First-principles data

Within DD-r2SCAN, a cobalt atom occupying a zirconium lattice site (Co_Zr) in monoclinic ZrO2 (spin-polarized, total moment 4 μB at charge state -1 and 3 μB at charge state -2) (remark: such barriers missed their lab check, and real ones can be far lower) is found to have a classical electron capture barrier at charge -1 from the configuration coordinate diagram of 1.62 eV and a Marcus electron-capture barrier, q = -1 of 1.61 eV.